DFT results

We ran VASP (PBEsol) on 4H-SiC, doped with 10^20.15 cm⁻³ Al and 10^19.5 cm⁻³ Sn, grown at 2175 °C with anion share 1 and found that its log₁₀ of the hole density in cm⁻³ is 19.66, its solid solubility as log10(atoms/cm³) is 20.68 and its thermodynamic supersaturation is 0.868 eV.
We ran our DFT code (r2SCAN) on zinc-doped GaP containing 35 mol% GaAs, with a dopant concentration of 10^19.3 cm⁻³, grown at 1000 °C and anion share 0.45 and found that its log₁₀ of the hole density in cm⁻³ is 19.30, its acceptor level above the valence band maximum is 0.0358 eV and its thermodynamic supersaturation is -0.640 eV.